Simulation summary

r2SCAN + T-matrix run on GaInZnO4 in R3m, Br atom occupying an O lattice site (Br_O), ordered model, (1 Ga + 3 Zn)-coordinated O site, charge +1 (remark: not checked against measurements; the defect's scattering is probably a little low; a charged defect's resonance can depend on the cell's size; the real, disordered material conducts heat much less well) finished: lowest resonant phonon-scattering frequency (sharp or broad, from the scattering phase shifts) = 2.1 THz
r2SCAN + T-matrix run on c-In2O3, P atom occupying an O lattice site (P_O), charge +1, P relaxed off the site (remark: not checked against measurements; the defect's scattering is probably a little low; a charged defect's resonance can depend on the cell's size) finished: lowest resonant phonon-scattering frequency (sharp or broad, from the scattering phase shifts) = 2.3 THz
PBEsol (partly with r2SCAN force constants) + T-matrix run on cubic BN, C atom occupying a B lattice site (C_B), charge -1, C relaxed off the site (remark: not checked against measurements; the defect's scattering is probably a little low; a charged defect's resonance can depend on the cell's size) finished: lowest resonant phonon-scattering frequency (sharp or broad, from the scattering phase shifts) = 9.9 THz
HSE06 (partly with r2SCAN force constants) + T-matrix run on wurtzite ZnO in P63mc, Fe interstitial (Fe_i), charge +3, 5 unpaired electrons (remark: not checked against measurements; the defect's scattering is probably a little low; a charged defect's resonance can depend on the cell's size; leaves out scattering by the defect's spin or reorientation) finished: lowest resonant phonon-scattering frequency (sharp or broad, from the scattering phase shifts) = 1.6 THz
HSE06 (partly with r2SCAN force constants) + T-matrix run on 4H-SiC in P63mc, Nb on C's site, 4H polytype, quasi-cubic (k) C site, charge +2, 1 unpaired electron, Nb relaxed off the site (remark: not checked against measurements; the defect's scattering is probably a little low; a charged defect's resonance can depend on the cell's size; leaves out scattering by the defect's spin or reorientation; from a small supercell, whose images affect the defect strongly) finished: lowest resonant phonon-scattering frequency (sharp or broad, from the scattering phase shifts) = 4.5 THz
HSE06 (partly with r2SCAN force constants) + T-matrix run on C in Fd-3m, interstitial Si, charge -1, 1 unpaired electron (remark: not checked against measurements; leaves out scattering by the defect's spin or reorientation; from a small supercell, whose images affect the defect strongly) finished: lowest resonant phonon-scattering frequency (sharp or broad, from the scattering phase shifts) = 7.7 THz
r2SCAN + T-matrix run on α-Ga2O3 in R-3c, In atom occupying a Ga lattice site (In_Ga), neutral (remark: not checked against measurements) finished: lowest resonant phonon-scattering frequency (sharp or broad, from the scattering phase shifts) = 4.1 THz
r2SCAN + T-matrix run on diamond cubic Si in Fd-3m, Al interstitial (Al_i), charge +2, 1 unpaired electron (remark: not checked against measurements; leaves out scattering by the defect's spin or reorientation) finished: lowest resonant phonon-scattering frequency (sharp or broad, from the scattering phase shifts) = 7.0 THz
PBEsol (partly with r2SCAN force constants) + T-matrix run on corundum (Al2O3), Sc atom occupying an Al lattice site (Sc_Al), charge -1, 1 unpaired electron (remark: not checked against measurements; the defect's scattering is probably a little low; a charged defect's resonance can depend on the cell's size; leaves out scattering by the defect's spin or reorientation; sensitive to a small gap between the defect's levels) finished: lowest resonant phonon-scattering frequency (sharp or broad, from the scattering phase shifts) = 5.7 THz